Computed values

compound  symmetry  theory  result
Sc5Se7  No. 2  r²SCAN+rVV10  area-averaged γ of the equilibrium crystal shape (ECS) 0.656 J/m²; surface area fraction of the dominant form on the equilibrium crystal shape 28 %; flatness of the Wulff construction 1.1; degree of elongation of the equilibrium particle shape 1.08; sphericity of the Wulff shape 0.86; formation energy ΔEf for a 5 nm crystallite -1.836 eV per atom
Cu2Tb3Ge4 (111) surface  No. 12  r2SCAN  surface formation energy 1.27 J/m²